{"compound": "wurtzite GaN", "system": "complex of a substitutional cadmium impurity at the gallium site and a substitutional tin impurity at the gallium site (CdGa–SnGa), charge +1, spin 1/2, about Cs symmetry, nucleus: Ga with 4 N at 1.93 to 1.95 Å, 1.95 Å from the atom with the most spin", "method": "r²SCAN on HSE06 geometries", "remark": "the isotropic part lacks core polarization; in a test radical the isotropic part was over 25% off the all-electron value", "isotropic hf interaction constant a of ⁶⁹Ga [MHz]": -74.7, "Ga-69 dipolar hyperfine constant A_dip (A∥ = A_iso + 2A_dip) [MHz]": 1.78}